Computed values

We ran PBE0-D3(BJ) on r²SCAN+rVV10 geometries on the reaction P-O + HF → P-F + H-O of one molecule with one P-O bond in amorphous Si₂₈B₆P₄O₇₅ (BPSG, 3 B : 2 P : 14 Si) (at one 1.57 Å bond picked for a low transition state and for a low product, with the attacked P bonded to 4 O, and the leaving O to 1 P and 1 Si at an angle of 151° to the bond) (remark: the glass is a bond-switching model; the highest of 2 saddles; the H passes by way of another atom; a higher saddle may lie on the way) and found that its theoretical gap of the cell at Γ (at the transition state) is 7.50 eV.